DFT results

Y5ScPt3Pd3 (Imm2) by DFT-PBEsol -> lowest optical phonon frequency at Γ (imaginary shown as negative) 38.49 1/cm
CdHg₂ZnTe₄ (R3m) by vdW-DF2 -> lowest optical phonon frequency at Γ (imaginary shown as negative) 14.42 1/cm
FeAg12In3 (P4/mmm) by DFT-PBEsol -> lowest optical phonon frequency at Γ (imaginary shown as negative) 42.46 1/cm
SrTiIrGa (F4̄3m) by PET-OMAD-S (machine-learned potential) -> lowest optical phonon frequency at Γ (imaginary shown as negative) 112.3 1/cm
Mn₃FePb₂F₁₂ (C2) by SevenNet-l3i5 (machine-learned potential) -> lowest optical phonon frequency at Γ (imaginary shown as negative) 28.80 1/cm
Ga₅Al₂As₅Sb₂ (R3m) by PET-OMAD-S+D3(BJ) (machine-learned potential) -> lowest optical phonon frequency at Γ (imaginary shown as negative) 29.87 1/cm
B5PAs3Sb (R3m) by DFT-PBEsol -> lowest optical phonon frequency at Γ (imaginary shown as negative) 81.84 1/cm
Hf₂Ti₂Cu₃ (P3m1) by PET-MAD-S 1.6 (machine-learned potential) -> lowest optical phonon frequency at Γ (imaginary shown as negative) 98.99 1/cm
MoNi₄ (R3̄m) by DFT-PBEsol -> lowest optical phonon frequency at Γ (imaginary shown as negative) 85.16 1/cm
Nb₂Fe₂In (P4/mbm) by MACE-MPA-0 (machine-learned potential) -> lowest optical phonon frequency at Γ (imaginary shown as negative) 66.54 1/cm
PbZrS₃ (Pm3̄m) by MACE-MPA-0 (machine-learned potential) -> lowest optical phonon frequency at Γ (imaginary shown as negative) -112.0 1/cm
AuCu4 (I4/mmm) by PET-MAD-S 1.6 (machine-learned potential) -> lowest optical phonon frequency at Γ (imaginary shown as negative) 74.64 1/cm